With LAK, we obtain for Cu2Ni2InSb (No. 115) (superlattice, 2/2 stacking) an electronic density of states near the Fermi level (within about 0.4 eV) of 0.605 states/eV per atom.
With r2SCAN, we obtain for Mo2AsP (Pmm2) (1 + 1 superlattice) an electronic density of states near the Fermi level (within about 0.4 eV) of 0.418 states/eV per atom.
Calculations on Ni2SnSb (Amm2) with rSCAN yield an electronic density of states near the Fermi level (within about 0.4 eV) of 0.470 states/eV per atom.
Calculations on CrCo2Ru (No. 119) with LDA yield an electronic density of states near the Fermi level (within about 0.4 eV) of 1.401 states/eV per atom.
Calculations on β′-NbRu with HSE06 yield an electronic density of states near the Fermi level (within about 0.4 eV) of 0.838 states/eV per atom.
With HSE06, we obtain for NbIr3 (No. 194) an electronic density of states near the Fermi level (within about 0.4 eV) of 0.274 states/eV per atom.
With BEEF-vdW, we obtain for Rh5Pb (No. 65) an electronic density of states near the Fermi level (within about 0.4 eV) of 1.341 states/eV per atom.
With PBEsol+D3(BJ)-ATM, we obtain for TiNbC (No. 156) (superlattice, 1/1 stacking) an electronic density of states near the Fermi level (within about 0.4 eV) of 0.756 states/eV per atom.
With optB88-vdW, we obtain for Zn2VS4 (I-4) an electronic density of states near the Fermi level (within about 0.4 eV) of 0.311 states/eV per atom, an electron spin polarization in an energy window around E_F of 95.96 % and a maximum local spin moment of 1.076 μ_B.
Calculations on ordered Zr0.5Ti0.5PtNiCd (No. 115) (superlattice, 1/1 stacking) with PBEsol yield an electronic density of states near the Fermi level (within about 0.4 eV) of 0.743 states/eV per atom.
Calculations on Sr2Mg4CuAu (No. 12) (superlattice, 2/2 stacking) with r2SCAN yield an electronic density of states near the Fermi level (within about 0.4 eV) of 0.530 states/eV per atom.
Calculations on Sc2AuTl (No. 123) with r2SCAN+SOC yield an electronic density of states near the Fermi level (within about 0.4 eV) of 0.765 states/eV per atom.